Simulation summary

In the lab, unstrained AgCl (Fm-3m) shows a smallest direct gap of 5.15 eV. GFN1-xTB (tight binding) gives rocksalt AgCl (under uniaxial strain of -1.6% in the [001] direction) a calculated smallest direct gap of 3.140 eV. PBEsol predicts that Pt4GeV (P-6m2) (under biaxial strain of +1.2% in the (0001) plane) has a magnetic moment of 0.2 μB/atom.